At the PBEsol on r2SCAN geometries level, Al on Si's site (3.0 Å into the amorphous SiO2 from the electrode's outer plane; nearest its centre are Al at 0.0 Å, O at 1.7 Å and O at 1.7 Å) in a stack of amorphous SiO2 between W(110) electrodes with 1.8 more O per nm² (remark: atoms' shifts narrowly missed their lab check; one small model of the interface; the stack has a lower, rebuilt form; includes a wider rearrangement of the stack) shows a defect-induced initial-state ΔEB(W 4f) for one atom at a distance of 3.5 Å from the defect center of 0.23 eV, a defect-induced initial-state ΔEB(W 4f) for one atom at a distance of 3.7 Å from the defect center of 0.39 eV, a defect-induced initial-state ΔEB(O 1s) for one atom at a distance of 3.8 Å from the defect center of -0.33 eV and a defect-induced initial-state ΔEB(O 1s) for one atom at a distance of 4.0 Å from the defect center of -0.23 eV.